First-principles data

Bi3In3Sr in P2_1/m, #11 by r2SCAN+rVV10 => volume 31.2 Å³/atom
CoZrSc3 in C2/m, #12 by r2SCAN => mean spins with what they induce (Zr) 0.14 μB, mean spins with what they induce (Co) 0.08 μB